Calculated properties

According to GGA-PBE, A7 antimony(112̄0) surface (8.8-Å-thick slab) has a γ_surf of 0.3 J/m^2.

According to GGA-PBEsol, the (10-10) surface of InAlS3 (space group P63/mmc) (10.2 Å film) (remark: doubtful: it includes the strain energy of another functional's geometry) has a γ_surf of 0.4 J/m^2.

According to r²SCAN, PdSn₄(001) surface (space group Ccce, orthorhombic) (9.8-Å-thick slab) (remark: doubtful: it includes the strain energy of another functional's geometry) has a γ_surf of 0.7 J/m^2.

Experiment gives ZrC (Fm-3m) a mean surface energy of 0.9 J/m². According to DFT-LDA, rock salt zirconium carbide(110) surface (space group Fm3̄m, cubic) (9.9-Å-thick slab) (remark: doubtful: it includes the strain energy of another functional's geometry) has a γ_surf of 3.7 J/m^2.

According to SevenNet-l3i5 (machine-learned potential), the (11-20) surface of InGaAlAs3 (space group P3m1) (4.2 Å film) has a γ_surf of 0.4 J/m^2.

According to revPBE, In₂GaAlSb₄(112̄0) surface (space group R3m, rhombohedral) (6.8-Å-thick slab) (remark: doubtful: it includes the strain energy of another functional's geometry) has a γ_surf of 0.4 J/m^2.

In the lab, SrF2 (fluorite, Fm-3m) shows a surface energy of 0.42 J/m² (controlled cleavage). According to PW91, cubic strontium fluoride(110) surface (space group Fm3̄m, cubic) (10.4-Å-thick slab) (remark: doubtful: it includes the strain energy of another functional's geometry) has a γ_surf of 0.5 J/m^2.

According to PET-OMat-S (machine-learned potential), KMgBi(100) surface (space group P4/nmm, tetragonal) (7.3-Å-thick slab) has a γ_surf of 0.4 J/m^2.